Calculated properties

Ca₂Cd₂Te₅Zn (R3m) by PET-OMat-S+D3(BJ) (machine-learned potential) (remark: without LO-TO splitting) → top zone-centre optical mode 237 1/cm
Al₂BGa₃N₆ (P3m1) by PET-OMat-S (machine-learned potential) → formation energy -0.8 eV/atom
Ta₂Ti₅ (I4/mmm) by PBEsol → DOS within ~0.2 eV of E_F 1.922 states/eV per atom
CsO₃RbSn₂ (R3̄m), P = 6 GPa by SevenNet-l3i5 (machine-learned potential) → cell volume per atom 22 Å³/atom
Sn₂Zr (I4/mcm), constrained to the NbSn₂ lattice by PBEsol → DOS within ~0.2 eV of E_F 0.790 states/eV per atom
ZnTe (F-43m) by PBEsol (remark: doubtful) → ε(0) 12; vs experiment: static permittivity 10.4 (zincblende)
perovskite potassium magnesium trifluoride (Pm3̄m), under +2.25% shear between [001] and [110] by HSEsol → computed VBM–CBM gap 9.5 eV
AgIrZn₂ (I4̄m2) by PBEsol → DOS within ~0.2 eV of E_F 0.443 states/eV per atom, mean magnitude of the group velocity on the Fermi surface 5.898 10⁵ m/s, shear modulus (VRH average) 22.36 GPa, VRH-averaged elastic modulus E 64.21 GPa, elastic constant C11 182.7 GPa, elastic constant C12 179.4 GPa